Computed values

Task: estimate the r2SCAN+rVV10 result for initially adsorbate-free p(2×2) buckled-dimer Si$_{0.5}$Ge$_{0.5}$(100), bearing 6.5 adsorbed HF per nm² (1.23 nm² supercell) (remark: a rebuilt layer, which a real surface needn't reach; from a provisional projection; one random arrangement of the alloy).
Answer: bond-averaged F-Si ICOHP for added F atoms with Si coordination number 1 -8.62 eV